Calculated properties

Compound; Symmetry; Case; Method; Remark; Mean electron mass [m_e]
KBaAs; P-62m, #189; -; HSE06; -; 0.20
Rb2KCu3As2; R-3m, #166; -; PBEsol; -; 0.43
Cd3Zn5S4Se4; P3m1; at 6 GPa; HSE06; -; 0.18
CdGeO3; R-3c, #167; under 5 GPa; PBEsol; -; 0.19
1T-HfSe2; -; +1.5% uniaxial deformation along [0001]; rev-vdW-DF2; -; 0.41
MgSiSbAs; I212121, #24; -; r2SCAN; -; 0.19
In3Al3P4As2; P3m1; +3% biaxial strain in the (0001) plane, other dimensions held; MS0; -; 0.10
matlockite-type BaFBr; P4/nmm, #129; -; PBEsol; -; 0.51
Lu3AlO6; R3, #146; under 9 GPa; PBEsol; -; 0.42
RbCrS2O8; P-3, #147; -; HSE06; doubtful; 6.44
AgPbSeF; P4/nmm; +2% biaxial strain in the (001) plane, other dimensions held; r2SCAN+rVV10; -; 0.71
Ag4Cl2IBr; Ama2, #40; -; GFN1-xTB (tight binding); -; 0.74